| Crystal | System | Theory | Remark | Elastic momentum-transfer cross section Qm at 100 eV [Å²] | Elastic momentum-transfer cross section Qm at 300 eV [Å²] | Elastic momentum-transfer cross section Qm at 1000 eV [Å²] | Elastic momentum-transfer cross section Qm at 3000 eV [Å²] |
|---|---|---|---|---|---|---|---|
| bromine–rhenium neutral-atom pair in isolation | lowest state found, classical two-body scattering using the repulsive portion of V(R), COM collision energy | scalar-relativistic PBE0 | not checked against measurements | 4.89 | 3.16 | 1.78 | 0.989 |
| phosphorus–hafnium neutral-atom pair in isolation | lowest state found, classical two-body scattering using the repulsive portion of V(R), COM collision energy | scalar-relativistic LDA | not checked against measurements | 3.91 | 2.42 | 1.26 | 0.649 |